Computed values

Calculations on CuInSb (I4mm, tetragonal) with MS-B86bl yield a density of states within about 0.2 eV of the Fermi level of 0.417 states/eV per atom.